Si₂GeC in #115; DFT (r2SCAN) (remark: doubtful: the cell and its end members may not have kept one structure); energy of mixing from SiC and SiGe in the F-43m structure: 455.1 meV/atom